Simulation summary

* cristobalite-type BAsO4: r2SCAN, from the elastic constants longitudinal sound speed of a polycrystal 5.77 km/s, shear sound speed of a polycrystal 3.60 km/s, Debye temperature from the elastic constants 524 K